DFT results

We ran harmonic transition-state theory on rev-vdW-DF2 on Ru(0001): AlH2(N(CH3)3)* -> AlH(N(CH3)3)* + H* (remark: this method missed its lab check on barriers) and found that its base-10 logarithm of the forward reaction rate constant in s⁻¹ at 200 °C is 12.8, its base-10 logarithm of the forward reaction rate constant in s⁻¹ at 300 °C is 13.0, its base-10 logarithm of the forward reaction rate constant in s⁻¹ at 400 °C is 13.1 and its log10(k_rev/s⁻¹) at 300 °C, per site at unit coverages is 12.4.

When scission of surface-bound COOH into surface-bound CO and OH on Mo(321) is calculated with harmonic transition-state theory on optB88-vdW//rev-vdW-DF2 (remark: the same calculation in rev-vdW-DF2 missed its lab check on barriers), the base-10 logarithm of the forward reaction rate constant in s⁻¹ at 200 °C is 8.6, the base-10 logarithm of the forward reaction rate constant in s⁻¹ at 300 °C is 9.4, the base-10 logarithm of the forward reaction rate constant in s⁻¹ at 400 °C is 9.9 and the log10(k_rev/s⁻¹) at 300 °C, per site at unit coverages is -6.4.